Computed values

According to HSE06, Cs2SrCdCl6 [Fm-3m, #225] (remark: without LO-TO splitting) has a highest-frequency Γ mode without LO–TO splitting of 275 cm^-1.